DFT results

Crystal, System, Functional, Remark, Result
free pair of neutral helium and sulfur atoms, "spin treatment: unrestricted, state: lowest found", scalar-relativistic r2SCAN, -, net number of unpaired spins (0.25 Å apart) 0.00; net number of unpaired spins (0.3 Å apart) 0.00; net number of unpaired spins (0.35 Å apart) 0.00; net number of unpaired spins (0.4 Å apart) 0.00; net number of unpaired spins (0.45 Å apart) 0.00; net number of unpaired spins (0.5 Å apart) 0.00
free pair of neutral neon and cesium atoms, "spin treatment: unrestricted, state: lowest found", scalar-relativistic Hartree-Fock, the basis may hold a barely bound electron too tightly; unlike r2SCAN's, net number of unpaired spins (0.35 Å apart) 3
an isolated pair of neutral Mg and Ti atoms, "lowest electronic state found, spin-unrestricted", scalar-relativistic r2SCAN, "spin-contaminated, so the true ground state's may differ", net number of unpaired spins (1.3 Å apart) 4; net number of unpaired spins (1.4 Å apart) 4; net number of unpaired spins (1.8 Å apart) 4
free pair of neutral argon and yttrium atoms, "spin treatment: unrestricted, state: lowest found", scalar-relativistic r2SCAN, "spin-contaminated, so the true ground state's may differ", net number of unpaired spins (2.2 Å apart) 1; net number of unpaired spins (2.4 Å apart) 1; net number of unpaired spins (2.6 Å apart) 1; net number of unpaired spins (2.8 Å apart) 1; net number of unpaired spins (3 Å apart) 1; net number of unpaired spins (3.25 Å apart) 1
an isolated pair of neutral Zn and Ba atoms, "lowest electronic state found, spin-unrestricted", scalar-relativistic PBE0, unlike r2SCAN's, net number of unpaired spins (0.3 Å apart) 2; net number of unpaired spins (0.35 Å apart) 2; net number of unpaired spins (0.4 Å apart) 2; net number of unpaired spins (3.25 Å apart) 0.00
free pair of neutral rubidium and yttrium atoms, "spin treatment: unrestricted, state: lowest found", scalar-relativistic Hartree-Fock, unlike r2SCAN's, net number of unpaired spins (0.3 Å apart) 2; net number of unpaired spins (0.6 Å apart) 2; net number of unpaired spins (0.7 Å apart) 2; net number of unpaired spins (0.8 Å apart) 2; net number of unpaired spins (1 Å apart) 2; net number of unpaired spins (1.1 Å apart) 6
free pair of neutral argon and silver atoms, "spin treatment: unrestricted, state: lowest found", scalar-relativistic r2SCAN, -, net number of unpaired spins (0.25 Å apart) 1; net number of unpaired spins (0.3 Å apart) 1; net number of unpaired spins (0.35 Å apart) 3; net number of unpaired spins (0.4 Å apart) 1; net number of unpaired spins (0.45 Å apart) 1; net number of unpaired spins (0.5 Å apart) 1
free pair of neutral sulfur and bismuth atoms, "spin treatment: unrestricted, state: lowest found", scalar-relativistic LDA, unlike r2SCAN's, net number of unpaired spins (0.6 Å apart) 1
free pair of neutral lithium and argon atoms, "spin treatment: unrestricted, state: lowest found", scalar-relativistic Hartree-Fock, unlike r2SCAN's, net number of unpaired spins (0.05 Å apart) 1; net number of unpaired spins (0.07 Å apart) 1
"Ne–Ne pair (neutral atoms, isolated)", "spin treatment: unrestricted, state: lowest found", scalar-relativistic Hartree-Fock, unlike r2SCAN's, net number of unpaired spins (0.125 Å apart) 2; net number of unpaired spins (0.45 Å apart) 2; net number of unpaired spins (0.5 Å apart) 2; net number of unpaired spins (0.9 Å apart) 0.00
free pair of neutral strontium and zirconium atoms, "spin treatment: unrestricted, state: lowest found", scalar-relativistic r2SCAN, -, net number of unpaired spins (2.2 Å apart) 4
free pair of neutral selenium and lanthanum atoms, "spin treatment: unrestricted, state: lowest found", scalar-relativistic ωB97M-V, unlike r2SCAN's, net number of unpaired spins (1.1 Å apart) 1
free pair of neutral xenon and gold atoms, "spin treatment: unrestricted, state: lowest found", scalar-relativistic r2SCAN, -, net number of unpaired spins (0.4 Å apart) 3; net number of unpaired spins (0.45 Å apart) 3; net number of unpaired spins (0.5 Å apart) 3; net number of unpaired spins (0.6 Å apart) 3; net number of unpaired spins (0.7 Å apart) 3; net number of unpaired spins (0.8 Å apart) 3
an isolated pair of neutral Re and Au atoms, "lowest electronic state found, spin-unrestricted", scalar-relativistic PBE0, unlike r2SCAN's, net number of unpaired spins (1.4 Å apart) 0.00; net number of unpaired spins (1.5 Å apart) 0.00
free pair of neutral sulfur and selenium atoms, "spin treatment: unrestricted, state: lowest found", scalar-relativistic LDA, unlike r2SCAN's, net number of unpaired spins (0.35 Å apart) 2
free pair of neutral helium and manganese atoms, "spin treatment: unrestricted, state: lowest found", scalar-relativistic r2SCAN, -, net number of unpaired spins (1.3 Å apart) 5; net number of unpaired spins (1.4 Å apart) 5; net number of unpaired spins (1.5 Å apart) 5; net number of unpaired spins (1.6 Å apart) 5; net number of unpaired spins (1.8 Å apart) 5; net number of unpaired spins (2 Å apart) 5